HfO2, O primary knock-on atom (PKA), monoclinic baddeleyite structure, axes a < b < c, β = 99°, bonded to 3 Hf, 192-atom cell at 0 K, kicked along [0.79 -1 0.68], 33° from pointing at a bonded neighbour, on a line that passes 1.0 Å from the O atom 2.6 Å ahead, one trajectory after a recoil of 29.7 eV by RPBE on r2SCAN geometries (remark: not checked against measurements) → potential energy over the perfect crystal's (at the trajectory's highest frame) 20.37 eV
bare Ru(0001), full inhibitor layer of acetone (bound by acetone → C3H5O* + ½ H2), 1.57 nm² cell, 4.4 molecules per nm² by rev-vdW-DF2//r2SCAN+rVV10 (remark: r2SCAN+rVV10 missed its lab check on layers' densities and losses) → mean reaction energy per molecule -0.90 eV, reaction energy of putting back the most weakly held molecule -0.62 eV
gaseous CH3CF2CH3, name: 2,2-difluoropropane by ωB97M-V//ωB97X-D3(BJ) → C 2p share of the orbital emptied by vertical ionization 50 %, F 2p share of the orbital emptied by vertical ionization 39 %, H 1s share of the orbital emptied by vertical ionization 6 %, root-mean-square radius of the orbital emptied by vertical ionization 1.6 Å
h-BN (P6_3/mmc), Li incorporated on the B sublattice by r2SCAN+rVV10 (remark: the spin is unsure) → unpaired electrons (charge 0) 2, unpaired electrons (charge -1) 1, unpaired electrons (charge -2) 0.0, local moment on the Li atom (charge 0, in its PAW sphere) 0.01 μB, local moment on the Li atom (charge -1, in its PAW sphere) 0.01 μB
OH-terminated a-MoO3 (4.1 OH/nm²) as a model for molybdenum native oxide, reaction [C4H9O3P]H* + HfCl4 → [C4H9O3P]HfCl3* + HCl at a full inhibitor layer of butylphosphonic acid (bound by BuPO3H2 + OH* → PC4H10O3* + H2O; 3.4 per nm²), supercell area 1.46 nm², p_gas = 10 Pa by transition-state theory on HSE06-D3(BJ)//r2SCAN+rVV10 (remark: not checked against measurements; a chelated product may be lower; from a constrained structure, not a true saddle; one patch of a glass that a learned potential made; with estimated vibrations) → log10 of the reverse rate constant in s⁻¹ (250 °C) 10.0
amorphous InGaZnO4 of low density (5.53 g/cm³), Zn atom (bonded to 4 O; 1.85 Å from the defect) at an O vacancy (charge 0; the missing O was bonded to 1 In, 1 Ga and 1 Zn; nearest metals Ga at 1.6 Å, In at 1.8 Å, Zn at 1.9 Å, Zn at 3.1 Å and Zn at 3.1 Å) by LAK on r2SCAN geometries (remark: such values missed their lab check; a learned potential made the glass; includes a lasting rearrangement of the glass) → quadrupole coupling C_Q of ⁶⁷Zn -11.6 MHz
the reaction MoO2(NH)Br2* + H* → MoO2(NH)Br* + HBr* on Mo/N-terminated β-Mo2N(001) by harmonic transition-state theory on rev-vdW-DF2 (remark: this method missed its lab check on barriers; the program warned about an electronic state; close to its periodic image, so may depend on the cell's size; only an estimate, as no saddle converged) → log10 of the backward rate constant in s⁻¹ (300 °C, per site at unit coverages) 7.0
MeNH2 adsorbed on bare CoSi2(111), ending in a Si-Co-Si trilayer, not dissociated, surface concentration 0.91E14 cm-2 by r2SCAN+rVV10 → net Bader charge on the adsorbate 0.00 e, work function change on adsorption -1.19 eV
gas-phase dissociative electron attachment e⁻ + Ta(CH2Ph)Cl4 → TaCl4 + CH2Ph⁻ by B2GP-PLYP-D3(BJ)//ωB97X-D3(BJ) (remark: not checked against measurements) → thermochemical threshold energy at 0 K 1.43 eV
an O vacancy near the interface of amorphous Al2O3 on bixbyite In2O3(001), 1.9 Å into the amorphous Al2O3 from interface 2, at a site bonded to 3 Al by HSE (remark: one site in one model; one charge is only metastable; this method missed its lab check; includes rebonding) → vertical level above valence band of bixbyite In2O3 (charge 0 to +1) 2.19 eV, relaxation energy after the vertical transition (charge 0 to +1) 1.64 eV, mass-weighted displacement ΔQ between the charge states (+1/0) 6.9 amu^½ Å
P42/nmc-phase Hf0.5Zr0.5O2 whose cation sites are 3.12% Y and whose anion sites are 1.56% H, σ = 0, single SQS configuration, Zr16Hf15YO63H by LDA (remark: the same calculation in r2SCAN+rVV10 missed its lab check; functionals disagree widely) → mean static permittivity (at fixed strain) 45.6, lowest principal static permittivity (at fixed strain) 19.7, middle principal static permittivity (at fixed strain) 57.5, highest principal static permittivity (at fixed strain) 59.5
the reaction Si2Cl6* → SiCl2SiCl3* + Cl* on Si-terminated IrSi(011) (axes b < a < c) by r2SCAN+rVV10//rev-vdW-DF2 (remark: not checked against measurements) → reaction energy (each species adsorbed separately) -2.12 eV